DFT results

- a-InGaZnO4 at a low density of 4.75 g/cm³, O atom (neighbours Ga at 1.87 Å (which has 4 O), In at 2.15 Å (5 O), In at 2.26 Å (5 O), In at 2.27 Å (5 O); 2.49 Å from the defect) at interstitial H (charge -1; as H on metal; nearest metals In at 1.9 Å, In at 2.1 Å, In at 2.8 Å, In at 2.8 Å and Zn at 2.9 Å): LAK on r²SCAN geometries (remark: such values missed their lab check; a learned potential made the glass; the structure isn't a minimum in HSE06; usually not the lowest form at this charge) ¹⁷O quadrupole coupling C_Q (eQV_zz/h) 1.67 MHz, quadrupole asymmetry parameter η 0.80
- dissociative electron attachment to gas-phase MoO2H2 yielding Mo(O)H2⁻ + O: B2GP-PLYP-D3(BJ)//ωB97X-D3(BJ) (remark: not checked against measurements; a ground state's spin is unsure) thermodynamic energy threshold E_thr at 0 K 5.50 eV
- Sb-substituted 4H-SiC (P63mc, 2.78% of C atoms replaced, dopant density 1.3×10²¹ cm⁻³), periodic array of neutral dopants, site beside 4 Si (hexagonal), at the undoped r2SCAN lattice, site symmetry 3m: r²SCAN (remark: the same calculation in HSE06 missed its lab check; another form is close in energy, and other methods may prefer it) relative shift in the optical (conductivity) effective mass caused by the spin–orbit interaction (undoped host, rigid-band model, matched electron concentration) 0.0 %
- niobium disilicide(10-11) surface in P6422, outer planes as cut: Si/NbSi/Nb/NbSi at depths of 0.0/0.5/1.1/1.7 Å: r²SCAN+rVV10//rev-vdW-DF2 (remark: not checked against measurements) γ_surf (at mid-range chemical potentials) 2.41 J/m2
- Cl⁻ + ZrClI⁺ ion-pair channel of gas-phase ZrCl2I under electron impact: CCSD(T)//ωB97X-D3(BJ) (remark: not checked against measurements) thermodynamic energy threshold E_thr at 0 K 8.84 eV
- Pca2₁ HfO2 with Y on 6.25% and Ta on 6.25% of the cation sites, σ = 0, single SQS configuration, Hf28Y2Ta2O64: r²SCAN+rVV10 (remark: not checked against measurements) calculated VBM–CBM gap (counting any defect levels) 4.24 eV
- aqueous reaction Si(NH2)F2-NH2 + HF2⁻ (Si–N scission, SiN_x cluster model), plus 3 explicit H2O, etchant conc. 1 M, proceeding associatively: DLPNO-CCSD(T)/CBS//B3LYP-D4 plus ωB97M-V/SMD solvation (remark: this method missed its lab check; the change with temperature is unreliable; ωB97M-V's Si-N barriers are far below those from measured etch rates) log10 k (Eyring, per bond, k in s⁻¹, 80 °C, 1 M etchant) 5.1
- CH3NHC* → CH3NC* + H* on Co(0001): RPBE//rev-vdW-DF2 activation energy (E_a) relative to the adsorbed reactant state 1.34 eV
- electron-impact cracking of InBr2 gas to InBr⁺ + Br + 2e⁻: PBE0-D3(BJ)//ωB97X-D3(BJ) (remark: not checked against measurements) thermodynamic energy threshold E_thr at 0 K 10.68 eV
- β-Si3N4(0001) bearing 6.0 NH2 groups and 6.0 NH groups per nm², reaction N-SiHCl2* + NH3 → N-SiHCl(NH2)* + HCl (co-reactant's ligand exchange; following N-H* + SiHCl3 → N-SiHCl2* + HCl; the grafted Si is bonded to one NH of the surface), surface supercell of 1.50 nm²: transition-state theory on rev-vdW-DF2//r²SCAN+rVV10 (remark: r2SCAN+rVV10 missed its lab check on barriers; the products lie above the transition state) log10 of the reaction rate per free site in s⁻¹ from the gas at 1 Torr and 100 °C 2.0, log10 of the reaction rate per free site in s⁻¹ from the gas at 1 Torr and 200 °C 2.0, log10 of the reaction rate per free site in s⁻¹ from the gas at 1 Torr and 300 °C 2.0, log10 of the reaction rate per free site in s⁻¹ from the gas at 1 Torr and 400 °C 2.1, log10(k/s⁻¹) from the adsorbed state at 100 °C 10.8, log10(k/s⁻¹) from the adsorbed state at 200 °C 11.5
- N2O adsorbed on hydroxylated α-Al2O3(0001), with 15.3 bridging OH per nm², coverage 0.73 per nm², intact: r²SCAN+rVV10 surface preparation energy (distortion to the adsorption geometry) 0.01 eV, deformation energy of the adsorbate 0.00 eV, interaction term of the adsorption energy, with adsorbate and surface in their deformed geometries -0.36 eV, nonlocal correlation contribution to the adsorption energy (dispersion) -0.14 eV, ΔE_ZPE on adsorption 0.02 eV, highest-frequency harmonic mode of the adsorbate 2353 cm-1
- a-SiO2 (4.1 OH/nm²), bis(cyclopentadienyl)cobalt adsorbed on a full inhibitor layer of bis(dimethylamino)dimethylsilane (bound by SiMe2(NMe2)2 + H* → SiC4H12N* + C2H7N; 2.1 per nm²), less one molecule per cell,, 1.45 nm² periodic slab, gas held at 10 Pa: transition-state theory on optB88-vdW//r²SCAN+rVV10 (remark: not checked against measurements; one patch of a glass that a learned potential made; the reference layer relaxed to a lower form; the slab has a lower form; with estimated vibrations) log10(equilibrium coverage) of the molecularly adsorbed species at 250 °C, as a fraction of sites and with reactions neglected -4.0
- initially bare Al(110), after adsorbing 1.1 Br per nm², 0.90 nm² cell: r²SCAN+rVV10 (remark: from a provisional projection) mean ICOHP per Br–Al bond, added Br with 1 Al neighbours -6.02 eV, mean ICOBI per Br–Al bond, added Br with 1 Al neighbors 0.83
- germanium in Fd-3m, As_Ge at the ESF on the (111) plane, charge state +1: PBEsol on rescaled r²SCAN geometries (VASP) (remark: not checked against measurements) E_seg at the site nearest the fault plane, negative for binding -0.010 eV, segregation energy at the lowest-energy site near the fault (negative = bound) -0.033 eV
- surface reaction CHCHCCHCH_ads → CHCHC_ads + C2H2_ads at the Al-terminated (001) surface of θ-CuAl2: RPBE//rev-vdW-DF2 (remark: a much lower path may exist) activation energy (E_a) relative to the adsorbed reactant state 1.64 eV
- reaction Mo((CH3)3CN)(N(CH3)2)* → Mo(N(CH3)2)* + (CH3)3CN* on Mo/N-terminated β-Mo2N(001): harmonic transition-state theory on RPBE//rev-vdW-DF2 (remark: the program warned about an electronic state; a much lower path may exist; an earlier saddle may be higher) log10 of the forward rate coefficient in s⁻¹ at 200 °C -5.5, log10 of the forward rate coefficient in s⁻¹ at 300 °C -2.3, log10 of the forward rate coefficient in s⁻¹ at 400 °C 0.0
- an O vacancy near the interface of amorphous HfO2 on amorphous In2O3, 0.3 Å into the amorphous In2O3 from interface 2, total charge 0, reaction: the O vacancy + H2 → 2 H on its cations: RPBE + transition-state theory with a kT/h prefactor (remark: one path at one site in one model; an end point may not be fully relaxed; not checked against measurements) zero-point-corrected log10 of the reverse reaction rate in s⁻¹ at 125 °C 7.7, zero-point-corrected log10 of the reverse reaction rate in s⁻¹ at 400 °C 10.1
- reaction 5/2 TiSi(s) + SiHCl3(g) → 7/4 TiSi2(s) + 3/4 TiCl4(g) + 1/2 H2(g): r²SCAN+rVV10//rev-vdW-DF2 (remark: this method missed its lab check, putting depositions too far uphill) ΔE_elec of reaction -0.23 eV, Δ_rG at 200 °C, p_i = 1 bar for every gas -0.43 eV, Δ_rG at 300 °C, p_i = 1 bar for every gas -0.46 eV, Δ_rG at 400 °C, p_i = 1 bar for every gas -0.50 eV
- sulfur-containing Σ = 13 (510)[001] symmetrical tilt boundary in body-centred cubic Mo, interstitial solute, 1.32×10¹⁴ atoms/cm²: LAK + Landauer transport (remark: the same calculation in r2SCAN missed its lab check on pure metals' clean boundaries; may not be converged) solute-induced increase in specific grain boundary resistance 0.056 fΩ m², RA 0.681 fΩ m², average reflection probability R 44.8 %, area-normalized Landauer conductance 0.6578 ×10¹⁵ S/m²
- non-crystalline In-Ga oxide of metal composition In:Ga = 3:1, O atom (bonded to 2 In and 1 Ga; 3.39 Å from the defect) at an O vacancy holding one H (charge +1; as H on metal; the missing O was bonded to 2 In and 1 Ga; nearest metals Ga at 1.8 Å, In at 2.6 Å, In at 2.6 Å, Ga at 2.9 Å and In at 3.6 Å): HSE06 on r²SCAN geometries (remark: such values missed their lab check; a learned potential made the glass) ¹⁷O quadrupole coupling C_Q (eQV_zz/h) 4.83 MHz
- gaseous SeF6, name: selenium hexafluoride: PBE0-D3(BJ)//ωB97X-D3(BJ) (remark: this method's mean absolute error is over its lab check's limit) electron affinity (adiabatic) 3.42 eV
- single Au adatom on a free monolayer of MoS2, with one top S in 16 missing, adsorbed without reacting with the surface: HSE06+D3(BJ)//r²SCAN+rVV10 (remark: the same calculation in r2SCAN+rVV10 missed its lab check) E_bind vs. free atom (> 0 if bound) 3.40 eV
- BuNH2 adsorbed on Si(100)-(2×1), with one H on each dimer atom, non-dissociative adsorption, θ = 0.85 nm⁻²: r²SCAN+rVV10 (remark: not checked against measurements) ΔE_ads (negative means binding) -0.38 eV
- isolated system of one neutral nitrogen atom and one neutral neon atom, lowest-energy state found, zero impact parameter, as a function of c.m. collision energy: scalar-relativistic r²SCAN (remark: not checked against measurements) turning-point distance for a collision energy of 1000 eV 0.264 Å, turning-point distance for a collision energy of 3000 eV 0.1447 Å
- organosilicate glass (SiCOH) in porous form (methyl:Si = 2:3, cell formula Si27C18O45H54), reaction Si-O + HCl → Si-Cl + H-O of one molecule with one Si-O bond, one representative site, d(Si–O) = 1.62 Å, ∠Si–O–Si = 150°, attacked Si bound to 3 O + 1 C, leaving O to 2 Si: r²SCAN+rVV10 (remark: this method missed its lab check on reaction energies; the glass is a bond-switching model) Gibbs free energy of reaction at 25 °C with each gas at 1 bar 0.94 eV, Gibbs free energy of reaction at 400 °C with each gas at 1 bar 1.49 eV, Gibbs free energy of reaction at 900 °C with each gas at 1 bar 2.20 eV
- vanadium aluminium carbide in P63/mmc, Cu diffusing by the vacancy mechanism, on the Al sublattice, in a pair with one Al vacancy: RPBE on r²SCAN geometries (remark: not checked against measurements) vacancy–solute binding energy, positive for attraction -0.09 eV
- Ni(CH3N(CH2)CH2CH2N(CH3)CH3) adsorbed at the Ni/Si-terminated (111) face of NiSi: rev-vdW-DF2 adsorbate net charge from Bader charge analysis -0.64 e, adsorption-induced work function shift Δφ for a surface area of 1.16 nm² per adsorbate -1.47 eV, harmonic ν_max of the adsorbate 3045 cm-1
- non-crystalline In-Zn oxide of metal composition In:Zn = 1:3, O atom (bonded to 1 In and 3 Zn; 2.96 Å from the defect) at an O vacancy holding one H (charge -1; as H on metal; the missing O was bonded to 1 In and 3 Zn; nearest metals Zn at 1.5 Å, Zn at 1.7 Å, Zn at 1.8 Å, Zn at 2.6 Å and Zn at 2.9 Å): HSE06 on r²SCAN geometries (remark: such values missed their lab check; a learned potential made the glass; metals trap two of the electrons, and in HSE06 such forms are almost never as stable as charge +1; the sign means little, as η is near 1) ¹⁷O quadrupole coupling C_Q (eQV_zz/h) -1.63 MHz
- wz-GaN with a cation-site B concentration of 8.33%, (0001) film, +3% biaxial strain, one Ga44B4N48 SQS: r²SCAN (remark: not checked against measurements) ε_⊥(0) relative to c at fixed strain 11.14, static k value along c at fixed strain 11.21
- amorphous SiO2 with one OH group to six Si (modelled as Si36O75H6), one CO molecule, at one cell's lowest site, centred 3.06 Å from the nearest atom of the undisturbed glass, closest contact C to H 2.16 Å, at rest: r²SCAN+rVV10 (remark: the glass is a bond-switching model) Bader charge q_mol of the molecule 0.02 e, internuclear distance of the molecule's bond 1.135 Å, greatest distance moved by any atom of the glass 0.96 Å, glass-network distortion energy ΔE_dist 0.11 eV
- β-gallia, Co incorporated on the Ga sublattice, charge -1, spin 3/2, on the Ga site with 6 O at a mean 2.00 Å, about Cs symmetry, nucleus: Co with 6 O at 2.00 to 2.18 Å, part of the defect and with the most spin: HSE06 (remark: transition-metal guests' couplings missed their lab check; the orbital term is left out, and may be large) isotropic hyperfine coupling constant of ⁵⁹Co -170 MHz, b(⁵⁹Co) (defined by A_∥ = a + 2b) -25.2 MHz
- the gas-phase ligand exchange WOF4 + AlH3 → WH(O)F3 + AlH2F: transition-state theory with Eckart tunneling on PBE0-D3(BJ)//ωB97X-D3(BJ) (remark: not checked against measurements; in ωB97M-V at 300 °C it's limited by collisions, so only an upper bound; overstated, as the saddle lies below the reactants) log10 of the bimolecular rate constant in cm³/(molecule·s) at 100 °C (high-pressure limit) -9.4, log10 of the bimolecular rate constant in cm³/(molecule·s) at 200 °C (high-pressure limit) -9.3, log10 of the bimolecular rate constant in cm³/(molecule·s) at 300 °C (high-pressure limit) -9.3, log10 of the bimolecular rate constant in cm³/(molecule·s) at 400 °C (high-pressure limit) -9.2